Calculated properties

* Pb3SnF12 in P4/mmm: HSE06 ΔE_mix vs. Fm-3m SnF3 and Fm-3m PbF3 -118.9 meV per atom
* Sn3PbF12 in P4/mmm: r2SCAN (remark: doubtful: the cell and its end members may not have kept one structure) ΔE_mix vs. Fm-3m SnF3 and Fm-3m PbF3 -21.74 meV per atom